Simulation summary

LDA predicts that Zn4SSe3 (space group P3m1) has a theoretical energy gap of 1.11 eV.
GW (G0W0 from PBEsol) gives orthorhombic Rb2PdF2Cl2 (space group Pmm2, orthorhombic) a theoretical energy gap of 4.16 eV.
HSE06 gives rhombohedral Ti3MoC4 (space group R-3m, rhombohedral) a theoretical energy gap of 0.00 eV.
PBEsol predicts that rhombohedral CsBrF2 (space group R-3m, rhombohedral) has a theoretical energy gap of 3.07 eV.
r2SCAN gives tetragonal TaCrN (space group P4/nmm, tetragonal) (on the lattice of ZrCrN) a theoretical energy gap of 0.00 eV.
HSE06 predicts that tetragonal CaRhSn5 (space group P4/mmm, tetragonal) has a theoretical energy gap of 0.00 eV.
HSE06 predicts that Zn2GeTe4 (space group I-42m) (-1.5% uniaxial strain along [100]) has a theoretical energy gap of 1.33 eV.
HSE06+D3 predicts that rhombohedral HfZr2S6 (space group R-3, rhombohedral) has a theoretical energy gap of 1.84 eV.
HISS+SOC predicts that 4Ha-TaSe2 (-3% biaxial strain in the (0001) plane) has a theoretical energy gap of 0.00 eV. When unstrained TaSe2 (phase not stated) is measured, the band gap is 0 eV (a metal, no gap).
optB86b-vdW+U+SOC gives orthorhombic CuCrO2 (space group Cmcm, orthorhombic) a theoretical energy gap of 2.25 eV. When CuCrO2 (R-3m) is measured, the band gap is 3.2 eV.
HSE06 predicts that rhombohedral ordered In0.2Ga0.2Al0.6N (space group R3m, rhombohedral) has a theoretical energy gap of 2.25 eV.
MS0 predicts that C40 VSi2 (space group P6222, hexagonal) (+2% biaxial strain in the (11-20) plane, other dimensions held) has a theoretical energy gap of 0.00 eV. Measurements on unstrained VSi2 (P6222) find a band gap of 0 eV (a metal, no gap).
rVV10 predicts that trigonal Nb5VC6 (space group P-3m1, trigonal) has a theoretical energy gap of 0.00 eV.
evGW0@PBEsol gives AgZn2AlSe4 (space group I-42m) a theoretical energy gap of 2.29 eV.
vdW-DF2 predicts that monoclinic CoNi2Si3P6 (space group C2, monoclinic) has a theoretical energy gap of 0.00 eV.
r2SCAN predicts that tetragonal Ga3BSb4 (space group P-4m2, tetragonal) (remark: doubtful: the gap is so narrow that the bands may be crossed or inverted) has a theoretical energy gap of 0.11 eV.